DFT results

compound	functional	remark	n-type barrier height [eV]	p-type barrier height [eV]
Be(10$\bar{1}$0) deposited on BiInO$_3$(100), coincidence cell 4	r2SCAN+rVV10 with HSE06 band edges	this method failed a lab check: a barrier's change between two metals on one substrate	0.844	2.99